First-principles data

[r2SCAN+rVV10] CaY3Te4 in Cmmm: Drude plasma energy ħΩ_p = 4.44 eV, Fermi velocity vF (rms) = 6.78 ×10⁵ m/s, bulk resistivity × electron mean free path = 17.9 ×10⁻¹⁶ Ω m², smallest principal plasma frequency = 4.18 eV, maximum plasma energy ħω_p = 4.78 eV, product of bulk resistivity and mean free path (ρ0λ) along the optimal axis = 15.7 ×10⁻¹⁶ Ω m²